[DFT (r2SCAN)] molybdenum beryllium boride (MoBe3B2) (No. 191): atomic volume = 8.1 Å³/atom